Simulation summary

[r2SCAN+rVV10] unsupported w-ZnO(11-20) film (P6_3mc, 10 cation layers), surface loading of 1 HCl for every 29 Å² of each face (remark: not checked against measurements): average bond length of surface Cl bonded to 1 cation = 2.23 angstrom, mean q_Bader of surface Cl bound to 1 cation = -0.64 e, average bond length of 3-fold coordinated surface O = 1.88 angstrom, average Bader charge of surface O_3c = -1.23 e, mean cation–OH bond distance for 3-fold coordinated OH at the surface = 2.02 angstrom, avg. OH Bader charge (at the surface, bound to 3 cations) = -0.65 e
[r2SCAN+rVV10] a free-standing (100) film of 6 cation layers cut from β (C2/m) Ga2O3, indexed on a 12.2 × 3.0 × 5.8 Å cell, 2×1 cell, with 1 × (O replaced by 2 Cl) on each face per 35 Å² cell (remark: not checked against measurements): average bond length of surface Cl bonded to 1 cation = 2.17 angstrom, mean q_Bader of surface Cl bound to 1 cation = -0.59 e, average bond length of 3-fold coordinated surface Cl = 2.53 angstrom, average Bader charge of surface Cl_3c = -0.59 e, average bond length of 3-fold coordinated surface O = 1.89 angstrom, average Bader charge of surface O_3c = -1.27 e
[r2SCAN+rVV10] a free-standing (001) film of 6 cation layers cut from polar orthorhombic (Pca21) Hf0.5Zr0.5O2, polar axis c, Hf and Zr in alternate planes, with 2 HCl taken up on each face per 26 Å² cell, faces named by its polarization as cut (remark: not checked against measurements; the film left that phase as it relaxed, and what it became depends on the search): mean bond length of Cl bound to 1 cation (at the polarization's positive face) = 2.40 Å, mean Bader charge of Cl bound to 1 cation (at the polarization's positive face) = -0.63 e, mean d(M–O_4c) at the P⁺ surface = 2.17 angstrom, mean Bader charge of 4-coordinate oxygen at the positively polarised face = -1.34 e, avg. OH–cation bond length (CN 2, positive polar face) = 2.17 angstrom, average QTAIM charge of OH with 2 cation neighbors at the surface with positive polarization charge = -0.67 e
[r2SCAN+rVV10] free-standing (-101) slab of monoclinic (P21/c) HfO2 with 8 cation layers, surface loading of 3 HCl for every 35 Å² of each face (remark: not checked against measurements): average bond length of surface Cl bonded to 1 cation = 2.46 angstrom, mean q_Bader of surface Cl bound to 1 cation = -0.68 e, average bond length of 2-fold coordinated surface Cl = 2.61 angstrom, average Bader charge of surface Cl_2c = -0.69 e, average Bader charge q of non-cation-bound ClH at the surface = -0.02 e, average bond length of 3-fold coordinated surface O = 2.08 angstrom
[r2SCAN+rVV10] a free-standing (011) film of 8 cation layers cut from polar orthorhombic (Pca21) ZrO2, polar axis c, with 1 HCl taken up on each face per 38 Å² cell (remark: not checked against measurements; it may have no barrier to the lower form; only metastable): mean bond length of Cl bound to 1 cation (at the polarization's positive face) = 2.44 Å, mean Bader charge of Cl bound to 1 cation (at the polarization's positive face) = -0.69 e, mean d(M–O_3c) at the P⁺ surface = 2.11 angstrom, mean Bader charge of 3-coordinate oxygen at the positively polarised face = -1.30 e, avg. OH–cation bond length (CN 2, positive polar face) = 2.21 angstrom, average QTAIM charge of OH with 2 cation neighbors at the surface with positive polarization charge = -0.72 e
[r2SCAN+rVV10] unsupported (001) nanosheet of 6 cation layers taken from the θ polymorph of Al2O3 (C2/m), indexed on a 11.8 × 2.9 × 5.6 Å cell, 2×1 cell, with 1 × (O replaced by 2 Cl) on each face per 34 Å² cell (remark: not checked against measurements): average bond length of surface Cl bonded to 1 cation = 2.08 angstrom, mean q_Bader of surface Cl bound to 1 cation = -0.80 e, average bond length of 2-fold coordinated surface Cl = 2.44 angstrom, average Bader charge of surface Cl_2c = -0.81 e, average bond length of 3-fold coordinated surface O = 1.82 angstrom, average Bader charge of surface O_3c = -1.66 e
[r2SCAN+rVV10] unsupported ultrathin film of rutile-phase SnO2 (P42/mnm) consisting of 6 cation planes parallel to (101), surface loading of 1 HCl for every 27 Å² of each face (remark: not checked against measurements): average bond length of surface Cl bonded to 1 cation = 2.41 angstrom, mean q_Bader of surface Cl bound to 1 cation = -0.58 e, average bond length of 2-fold coordinated surface O = 1.97 angstrom, average Bader charge of surface O_2c = -1.22 e, average bond length of 3-fold coordinated surface O = 2.09 angstrom, average Bader charge of surface O_3c = -1.28 e